| Compound | System | Method | Remark | Quadrupole coupling C_Q of ¹⁷O [MHz] |
|---|---|---|---|---|
| a-InGaZnO4 (cooling rate 270 K/ps) | O atom (bonded to 1 In, 1 Ga and 1 Zn; 3.83 Å from the defect) (the higher in coupling of 2 such) at an O vacancy (charge +2; the missing O was bonded to 2 In and 1 Zn; nearest metals Zn at 2.0 Å, In at 2.5 Å, In at 2.6 Å, Zn at 2.8 Å and Zn at 3.0 Å) | HSE06 on r2SCAN geometries | such values missed their lab check; a learned potential made the glass; includes a lasting rearrangement of the glass | 5.27 |